- Sc3InO [Pm-3m]: r²SCAN heat of formation -1.6 eV atom⁻¹
- PrCoSb2 [P4/nmm, tetragonal]: r²SCAN heat of formation -0.7 eV atom⁻¹
- inverse perovskite La3InO: r2SCAN+rVV10 heat of formation -1.6 eV atom⁻¹
- Sc7Cl12 [R-3, rhombohedral]: r²SCAN heat of formation -2.1 eV atom⁻¹
- Al6Ge5 [R-3c]: r2SCANh heat of formation 0.0 eV atom⁻¹
- PbTa3S6 [P63/mcm]: r²SCAN heat of formation -1.2 eV atom⁻¹
- Bi2MoO6 [Aea2, orthorhombic]: HSE heat of formation -1.5 eV atom⁻¹
- TmRhO3 [Pnma]: r2SCAN+rVV10 heat of formation -2.6 eV atom⁻¹
- AgInGeS4 [I-4, tetragonal]: r2SCAN+rVV10 heat of formation -0.5 eV atom⁻¹
- SnH6S2Cl6 [P321, trigonal]: r2SCAN+rVV10 heat of formation -0.7 eV atom⁻¹
- wadeite-type K2HfSi3O9: HSE heat of formation -3.0 eV atom⁻¹
- ZnTi2VN2 [P63/mmc, hexagonal]: r²SCAN heat of formation -1.2 eV atom⁻¹
- CsHgTl [C2/m]: r²SCAN heat of formation -0.2 eV atom⁻¹
- ScNi4Zn8 [I4/mmm, tetragonal]: r²SCAN heat of formation -0.3 eV atom⁻¹
- TmCo2Ga3 [P6/mmm, hexagonal]: r²SCAN heat of formation -0.4 eV atom⁻¹
- Y2AsBr2 [R-3m, rhombohedral]: r²SCAN heat of formation -2.0 eV atom⁻¹
- KCrSnS4 [Pm, monoclinic]: r²SCAN heat of formation -1.0 eV atom⁻¹
- LiGaGe2O6 [C2/c]: r2SCAN+U heat of formation -2.1 eV atom⁻¹
- LaNdTe3 [Pnma]: r2SCAN+rVV10 heat of formation -1.8 eV atom⁻¹
- TiSe5 [Cmcm, orthorhombic]: r2SCAN+D4 heat of formation -0.6 eV atom⁻¹
- gallium arsenate [C2221, orthorhombic]: r2SCANh heat of formation -1.7 eV atom⁻¹ [measured: GaAsO4 (P3121): formation enthalpy -240.6 kcal/mol (298 K)]
- Tb3CuSnSe7 [P63, hexagonal]: r2SCAN+rVV10 heat of formation -1.5 eV atom⁻¹
- HfSnO4 [Cmmm]: r2SCAN+rVV10 heat of formation -2.9 eV atom⁻¹
- Ta2Ni3Ga [P63/mmc, hexagonal]: r²SCAN heat of formation -0.3 eV atom⁻¹